DFT results

Si-site Sb at the Σ11 symmetric tilt grain boundary with (113) boundary plane and [1-10] tilt axis in fluorite NiSi2, areal solute density 1/0.72 nm⁻² | RPBE (remark: not checked against measurements) | minimum segregation energy over all sites, relative to a substitutional site in bulk NiSi2 (negative if bound): -1.55 eV
C substituting for Si at the coincidence interface of Si-terminated NiSi2(111) with Ti-terminated TiN(111), on the most open Si position, 1 solute per 0.88 nm², 7:12 surface-cell ratio, 10.9° in-plane rotation, TiN under -2.8% and -2.8% strain | r2SCAN (remark: not checked against measurements; an idealized interface, with no sites tried inside the TiN) | segregation energy E_seg (zero: solute substituting in bulk NiSi2, negative: bound): -0.83 eV